{"compound": "GdCoPbSi2", "space_group": "Aem2", "system": "at 2.5 GPa", "method": "DFT-PBEsol", "net spin moment [μB per atom]": 1.38}
{"compound": "O6 Pd1 Pt2 Sr1", "space_group": "Cmmm, orthorhombic", "method": "LAK", "E_form [eV per atom]": -1.33}